Calculated properties

Mg2YAsO6 (R3, #146), R3 order with 23% unlike pairs / mBEEF / energy relative to the R3 ordering with 100% unlike pairs: 7.804 meV per atom
MnCr2GeS6 (R3, #146), R3 order with 25% unlike pairs / PET-OMat-S (machine-learned potential) / energy relative to the R3 ordering with 100% unlike pairs: -2.470 meV per atom
NaBi2TaO6 (R3, #146), R3 order with 50% unlike pairs / r2SCAN-L (remark: doubtful: it includes the strain energy of another functional's geometry) / energy relative to the R3 ordering with 100% unlike pairs: 24.60 meV per atom
NiGaSi2O6 (R3), R3 order with 46% unlike pairs / GGA-PBEsol (remark: doubtful: a label or description may not fit the structure that was computed) / energy relative to the R3 ordering with 100% unlike pairs: -120.7 meV per atom